Calculated properties

Within r²SCAN, the (001) surface of FeCo2B (Pnma) is found to have an E_surf of 2.66 J/m^2.